DFT results

MgI2, sheet, +1.6% uniaxial strain in its plane, at right angles to a shortest lattice vector, other dimensions held by GGA-PBEsol => avg. NN distance r_NN 2.911 angstrom, thickness t measured between outermost atomic centres 3.313 angstrom, minimum first-shell coordination distance d_min of I 2.911 angstrom, largest I–ligand distance in the first coordination shell 2.931 angstrom
GaAlP2 (P3m1), on the lattice of GaAlAs2 by GGA-PBEsol => avg. NN distance r_NN 2.452 angstrom, mean bond length between the P site and its 4 nearest neighbours 2.456 angstrom
tetragonal Ba4RbSb3O (I4/mcm, no. 140), lattice parameters set to KBa4Sb3O values by GGA-PBE => avg. NN distance r_NN 2.876 angstrom, mean bond length between the Rb site and its 4 nearest neighbours 3.588 angstrom
monoclinic Zn3Mg2O5 (Cm, no. 8), shear strain of +4.5% between the [010] and [001] directions by GGA-PBEsol => avg. NN distance r_NN 1.970 angstrom, minimum first-shell coordination distance d_min of O 1.960 angstrom, largest O–ligand distance in the first coordination shell 1.989 angstrom